crystal; system; method; remark; mean ICOHP of the intact back bonds to Ge, Si before the modification (surface Ge bonded to 1 H of the added atoms) [eV]; mean ICOHP of the intact back bonds to Ge, Si after the modification (surface Ge bonded to 1 H of the added atoms) [eV]
Si0.5Ge0.5(100)-(2×1) with one H per dimer atom, after taking up 1.6 HF per nm²; 1.23 nm² cell; r²SCAN+rVV10; "a rebuilt layer, which a real surface needn't reach; from a provisional projection; one random arrangement of the alloy"; -5.25; -5.33